{"formula": "a-InGaZnO (In:Ga:Zn = 1:1:4)", "case": "Zn atom (bonded to 4 O; 2.11 Å from the defect) at an O vacancy (charge +2; the missing O was bonded to 1 In, 1 Ga and 2 Zn; nearest metals Zn at 2.1 Å, Zn at 2.3 Å, Ga at 2.3 Å, In at 2.6 Å and Ga at 2.9 Å)", "xc": "r2SCAN", "remark": "not checked against measurements; a learned potential made the glass; without the cell's charged background, about 0.2 eV higher per unit of positive charge; with the core hole its sign may differ", "initial-state Zn 1s binding-energy shift (relative to its element's mean in the defect-free film) [eV]": 0.92, "initial-state Zn 1s binding-energy shift (relative to the same atom without the defect) [eV]": 0.49}
{"formula": "amorphous Ga-Zn oxide (Ga:Zn = 2:1)", "case": "Zn atom (bonded to 4 O; 2.47 Å from the defect) at an O vacancy holding one H (charge -1; as H on metal; the missing O was bonded to 3 Ga; nearest metals Ga at 1.7 Å, Ga at 1.8 Å, Ga at 2.2 Å, Zn at 2.9 Å and Ga at 3.1 Å)", "xc": "r2SCAN", "remark": "not checked against measurements; a learned potential made the glass; metals trap two of the electrons; without the cell's charged background, about 0.2 eV higher per unit of positive charge; with the core hole its sign may differ", "initial-state Zn 1s binding-energy shift (relative to its element's mean in the defect-free film) [eV]": -0.14, "initial-state Zn 1s binding-energy shift (relative to the same atom without the defect) [eV]": -0.19}
{"formula": "indium zinc oxide (amorphous, 1 In per 5 Zn)", "case": "Zn atom (bonded to 4 O; 3.52 Å from the defect) at interstitial H (charge +1; as a hydroxyl; nearest metals Zn at 2.4 Å, Zn at 2.5 Å, Zn at 2.5 Å, Zn at 2.6 Å and In at 2.7 Å)", "xc": "r2SCAN", "remark": "not checked against measurements; a learned potential made the glass; without the cell's charged background, about 0.2 eV higher per unit of positive charge; with the core hole its sign may differ", "initial-state Zn 1s binding-energy shift (relative to its element's mean in the defect-free film) [eV]": 0.04, "initial-state Zn 1s binding-energy shift (relative to the same atom without the defect) [eV]": -0.07}
{"formula": "indium zinc oxide (amorphous, 2 In per 1 Zn)", "case": "Zn atom (bonded to 5 O; to 4 O without the defect; 3.90 Å from the defect) at an O vacancy (charge +2; the missing O was bonded to 4 In; nearest metals In at 2.4 Å, In at 2.4 Å, In at 2.7 Å, In at 2.9 Å and Zn at 3.6 Å)", "xc": "r2SCAN", "remark": "not checked against measurements; a learned potential made the glass; without the cell's charged background, about 0.2 eV higher per unit of positive charge; with the core hole its sign may differ", "initial-state Zn 1s binding-energy shift (relative to its element's mean in the defect-free film) [eV]": 0.18, "initial-state Zn 1s binding-energy shift (relative to the same atom without the defect) [eV]": 0.01}
{"formula": "gallium zinc oxide (amorphous, 1 Ga per 1 Zn)", "case": "Zn atom (bonded to 4 O; 3.85 Å from the defect) at an O vacancy holding two H (charge 0; as two H on metals; the missing O was bonded to 2 Ga and 1 Zn; nearest metals Ga at 1.8 Å, Ga at 2.1 Å, Zn at 2.1 Å, Ga at 3.5 Å and Zn at 3.7 Å)", "xc": "r2SCAN", "remark": "not checked against measurements; a learned potential made the glass; with the core hole its sign may differ", "initial-state Zn 1s binding-energy shift (relative to its element's mean in the defect-free film) [eV]": -0.33, "initial-state Zn 1s binding-energy shift (relative to the same atom without the defect) [eV]": -0.05}
{"formula": "a-InGaZnO (In:Ga:Zn = 3:2:1)", "case": "Zn atom (bonded to 4 O and 1 H; to 4 O without the defect; 2.08 Å from the defect) at interstitial H (charge -1; as H on metal; nearest metals In at 1.8 Å, Zn at 2.1 Å, Ga at 2.7 Å, Zn at 3.1 Å and Ga at 3.5 Å)", "xc": "r2SCAN", "remark": "not checked against measurements; a learned potential made the glass; usually not the lowest form at this charge; without the cell's charged background, about 0.2 eV higher per unit of positive charge; with the core hole its sign may differ", "initial-state Zn 1s binding-energy shift (relative to its element's mean in the defect-free film) [eV]": 0.14, "initial-state Zn 1s binding-energy shift (relative to the same atom without the defect) [eV]": -0.21}
{"formula": "a-InGaZnO (In:Ga:Zn = 1:3:6)", "case": "Zn atom (bonded to 4 O; 3.88 Å from the defect) at an O vacancy (charge 0; the missing O was bonded to 2 Ga and 2 Zn; nearest metals Ga at 1.5 Å, Zn at 1.6 Å, Zn at 2.3 Å, Ga at 2.7 Å and Ga at 3.5 Å)", "xc": "r2SCAN", "remark": "not checked against measurements; a learned potential made the glass; with the core hole its sign may differ", "initial-state Zn 1s binding-energy shift (relative to its element's mean in the defect-free film) [eV]": 0.14, "initial-state Zn 1s binding-energy shift (relative to the same atom without the defect) [eV]": -0.08}
{"formula": "indium zinc oxide (amorphous, 1 In per 3 Zn)", "case": "Zn atom (neighbours O at 1.95, 1.97 and 1.97 Å; H at 1.70 Å; nearest metal Zn at 2.66 Å; 1.7 Å from the defect) at an O vacancy with one H 2.4 Å away (charge -1; as H on metal; the missing O was bonded to 1 In and 3 Zn; the metals nearest to the vacant site are In at 1.7 Å, Zn at 1.8 Å, Zn at 2.0 Å, Zn at 2.3 Å and In at 3.3 Å)", "xc": "r2SCAN", "remark": "not checked against measurements; a learned potential made the glass; it may ionize in a larger cell; metals trap two of the electrons, and in HSE06 such forms are almost never as stable as charge +1; without the cell's charged background, about 0.2 eV higher per unit of positive charge; with the core hole its sign may differ", "initial-state Zn 1s binding-energy shift (relative to its element's mean in the defect-free film) [eV]": 0.06, "initial-state Zn 1s binding-energy shift (relative to the same atom without the defect) [eV]": 0.27}
{"formula": "amorphous Ga-Zn oxide (Ga:Zn = 1:2)", "case": "Zn atom (bonded to 4 O; 2.42 Å from the defect) at interstitial H (charge +1; as a hydroxyl; nearest metals Ga at 2.4 Å, Zn at 2.4 Å, Zn at 2.5 Å, Zn at 2.9 Å and Zn at 3.0 Å)", "xc": "r2SCAN", "remark": "not checked against measurements; a learned potential made the glass; includes a lasting rearrangement of the glass; without the cell's charged background, about 0.2 eV higher per unit of positive charge; with the core hole its sign may differ", "initial-state Zn 1s binding-energy shift (relative to its element's mean in the defect-free film) [eV]": -0.05, "initial-state Zn 1s binding-energy shift (relative to the same atom without the defect) [eV]": -0.18}
{"formula": "gallium zinc oxide (amorphous, 1 Ga per 5 Zn)", "case": "Zn atom (bonded to 4 O; 2.36 Å from the defect) at an O vacancy holding two H (charge 0; as two H on metals; the missing O was bonded to 4 Zn; nearest metals Zn at 2.0 Å, Zn at 2.1 Å, Zn at 2.4 Å, Zn at 2.8 Å and Zn at 2.9 Å)", "xc": "r2SCAN", "remark": "not checked against measurements; a learned potential made the glass; includes a lasting rearrangement of the glass; with the core hole its sign may differ", "initial-state Zn 1s binding-energy shift (relative to its element's mean in the defect-free film) [eV]": 0.26, "initial-state Zn 1s binding-energy shift (relative to the same atom without the defect) [eV]": 0.12}
{"formula": "a-InGaZnO (In:Ga:Zn = 1:1:2)", "case": "Zn atom (bonded to 4 O and 1 H; to 4 O without the defect; 1.97 Å from the defect) at an O vacancy holding two H (charge 0; as two H on metals; the missing O was bonded to 1 In, 1 Ga and 2 Zn; nearest metals In at 2.1 Å, Zn at 2.1 Å, Zn at 2.1 Å, Ga at 2.5 Å and Zn at 3.4 Å)", "xc": "r2SCAN", "remark": "not checked against measurements; a learned potential made the glass; with the core hole its sign may differ", "initial-state Zn 1s binding-energy shift (relative to its element's mean in the defect-free film) [eV]": 0.35, "initial-state Zn 1s binding-energy shift (relative to the same atom without the defect) [eV]": 0.52}
{"formula": "a-InGaZnO (In:Ga:Zn = 2:1:3)", "case": "Zn atom (bonded to 4 O; to 5 O without the defect; 3.91 Å from the defect) at an O vacancy holding two H (charge 0; as two H on metals; the missing O was bonded to 1 Ga and 3 Zn; nearest metals Zn at 1.9 Å, Zn at 2.0 Å, Zn at 2.5 Å, Ga at 3.2 Å and Zn at 3.3 Å)", "xc": "r2SCAN", "remark": "not checked against measurements; a learned potential made the glass; with the core hole its sign may differ", "initial-state Zn 1s binding-energy shift (relative to its element's mean in the defect-free film) [eV]": -0.01, "initial-state Zn 1s binding-energy shift (relative to the same atom without the defect) [eV]": 0.27}